| Compound | Symmetry | System | Theory | Strain energy per atom [meV per atom] | Mean in-plane stress σ_∥ (positive = tensile) [GPa] |
|---|---|---|---|---|---|
| anatase O2Ti | - | (001)-plane biaxial strain: +2% | PBEsol+D3(BJ) | 8.470 | 6.215 |
| strontium calcium titanium oxide SrCaTi2O6 | I-42m, no. 121 | (001)-plane biaxial strain: -1.5% | PET-OMat-S (machine-learned potential) | 4.977 | -4.546 |
| Ga5P3As2 | R3m | -2.25% biaxial strain in the (0001) plane, other dimensions held | PBE | 13.69 | -4.505 |
| indium gallium sulfide InGaS2 | P-3m1, no. 164 | (0001)-plane biaxial strain: +1.5% | PBE+D3(BJ) | 3.242 | 1.511 |
| BaSrHf2O6 | I-42m | -1% biaxial strain in the (110) plane | PBE | 3.415 | -3.684 |
| Cr-Fe-Pt-Ni compound CrFePtNi | Pmm2, no. 25 | (100)-plane biaxial strain: +0.75% | MACE-MPA-0 (machine-learned potential) | 1.450 | 2.396 |
| La-Ce-Cu-Sn compound LaCeCu2Sn2 | P-3m1, no. 164 | (11-20)-plane biaxial strain: +1.5% | MACE-MPA-0 (machine-learned potential) | 3.641 | 1.554 |
| CuAu-type GaInP2 | - | +3% biaxial strain parallel to (001), zero out-of-plane strain | PBE | 17.77 | 3.883 |